Calculated properties

r²SCAN+rVV10 run on film of TiSe2(0001) (P-3m1) on BiSe2(100) (C2/m) (remark: this method failed a lab check: work of separation) finished: work of interfacial separation = 0.274 J/m2
r²SCAN+rVV10 run on film of Ir(100) (Fm-3m) on Mo2N(001) (I41/amd) finished: work of interfacial separation = 4.79 J/m2, shortest distance across the interface = 2.14 Å, work function difference (Ir minus Mo2N) = 1.96 eV
r²SCAN+rVV10 with HSE06 band edges run on Rb2HgO2(001) (I4/mmm) contacted by Ag(100) (Fm-3m) (remark: this method failed a lab check: a barrier's change between two metals on one substrate) finished: n-type barrier height = 2.62 eV, p-type barrier height = 0.772 eV
r²SCAN+rVV10 with HSE06 band edges run on P-3m1 Nd2O2Se(0001) on R-3m BaNiF6(11-20) (remark: 4f levels left out) finished: ΔEv (Nd2O2Se relative to BaNiF6) = 3.62 eV, ΔEc (Nd2O2Se relative to BaNiF6) = 2.62 eV
r²SCAN+rVV10 with HSE06 band edges run on Ba3V2O8(0001) (R-3m)/MgCl2(0001) (P-3m1) heterojunction finished: ΔEv (Ba3V2O8 relative to MgCl2) = 3.68 eV, ΔEc (Ba3V2O8 relative to MgCl2) = 2.02 eV
r²SCAN+rVV10 run on P63/mmc Dy(10-11) on I-42d AgAlSe2(101) finished: shortest distance across the interface = 2.69 Å, interfacial dipole energy = -0.998 eV
r²SCAN with HSE06 band edges run on Cd on Si(111) (remark: this method failed a lab check: a barrier's change between two contacts on one III–V crystal; this method failed a lab check: a barrier's change between two nitrides or other such compounds on Si or Ge) finished: n-type barrier height = 0.826 eV, p-type barrier height = 0.293 eV [observed: Cd on Si: Schottky barrier for electrons 0.78 eV (n-type Si, electrochemically deposited polycrystalline metal, I-V)]
r²SCAN+rVV10 run on I4/mcm Ni2B(110) on Fm-3m KI(100) finished: shortest distance across the interface = 2.62 Å, interfacial dipole energy = 2.16 eV
r2SCAN meta-GGA run on Pd/BP(110) finished: interface energy E_int = -0.175 J/m2
r²SCAN+rVV10 run on film of MnAl(201) (P4/mmm) on W(110) (Im-3m) finished: work of interfacial separation = 4.58 J/m2, shortest distance across the interface = 2.43 Å, work function difference (MnAl minus W) = -0.719 eV
r²SCAN+rVV10 with HSE06 band edges run on AlGaN2(100) (Pmc21) [wurtzite (11-20)] contacted by Pd7Se4(100) (P21212) (remark: this method failed a lab check: a barrier's change between two metals on one substrate) finished: n-type barrier height = 2.37 eV, p-type barrier height = 2.02 eV
r²SCAN+rVV10 run on film of Nb(110) (Im-3m) on Bi2MgO6(100) (P42/mnm) finished: shortest distance across the interface = 2.05 Å, interfacial dipole energy = -2.17 eV
r²SCAN+rVV10 with HSE06 band edges run on Ho2O3(100) (Ia-3)/4H SiC(11-20) heterojunction (remark: 4f levels left out) finished: ΔEv (Ho2O3 relative to SiC) = -1.63 eV, ΔEc (Ho2O3 relative to SiC) = 0.766 eV
r²SCAN+rVV10 with HSE06 band edges run on MgCl2(0001) (P-3m1)/Na2Se(111) (Fm-3m) heterojunction finished: ΔEv (MgCl2 relative to Na2Se) = -4.61 eV, ΔEc (MgCl2 relative to Na2Se) = -0.555 eV
r²SCAN+rVV10 with HSE06 band edges run on monolayer GaSe contacted by VN(100) (remark: this method failed a lab check: a barrier's change between two contacts, against spectra) finished: n-type barrier height = 0.605 eV, p-type barrier height = 2.38 eV
HSE06 with spin–orbit coupling run on interface of ZnCdTe (31.25% Zn) with Zn0.3125Cd0.5Mg0.1875Te (substrate: Zn0.375Cd0.625Te(001)) finished: ΔEc (Zn0.3125Cd0.5Mg0.1875Te relative to Zn0.3125Cd0.6875Te) = 0.155 eV, ΔEv (Zn0.3125Cd0.6875Te relative to Zn0.3125Cd0.5Mg0.1875Te) = 0.148 eV, calculated Eg(Zn0.3125Cd0.6875Te) = 1.40 eV, calculated Eg(Zn0.3125Cd0.5Mg0.1875Te) = 1.71 eV
r2SCAN meta-GGA run on Ti3V2Ge3 (P63/mcm) finished: cell volume per atom = 15.1 A^3/atom
HSE06 with spin–orbit coupling run on GaN/In0.1875Al0.1875Ga0.625N on GaN(0001) finished: ΔEc (In0.1875Al0.1875Ga0.625N relative to GaN) = -0.279 eV, calculated Eg(GaN) = 3.22 eV, calculated Eg(In0.1875Al0.1875Ga0.625N) = 2.89 eV
r²SCAN+rVV10 run on film of TiSi2(001) (Fddd) on Ir(111) (Fm-3m) finished: work of interfacial separation = 5.52 J/m2, shortest distance across the interface = 2.44 Å, work function difference (TiSi2 minus Ir) = -1.88 eV
r²SCAN+rVV10 with HSE06 band edges run on GeTe(11-20) (R3m) contacted by NiAl(110) (Pm-3m) (remark: this method failed a lab check: a barrier's change between two metals on one substrate) finished: n-type barrier height = 0.556 eV
r²SCAN+rVV10 with HSE06 band edges run on InGaP2(100) (P-4m2) [zincblende (110)]/YScO3(001) (Pnma) heterojunction finished: ΔEv (InGaP2 relative to YScO3) = 2.38 eV, ΔEc (InGaP2 relative to YScO3) = -2.14 eV
r²SCAN+rVV10 run on film of PbSe(110) (Fm-3m) on Ga2AsP(112) (P-4m2) [zincblende (110)] finished: work of interfacial separation = 0.570 J/m2, shortest distance across the interface = 2.28 Å, interfacial dipole energy = -0.501 eV
r²SCAN+rVV10 run on film of As2Te3(100) (C2/m) on BaAgSb(0001) (P63/mmc) finished: work of interfacial separation = 0.590 J/m2, shortest distance across the interface = 3.37 Å, interfacial dipole energy = 2.78 eV
r²SCAN+rVV10 run on film of Ag(110) (Fm-3m) on MgMoO4(110) (C2/m) finished: shortest distance across the interface = 2.46 Å, interfacial dipole energy = 0.758 eV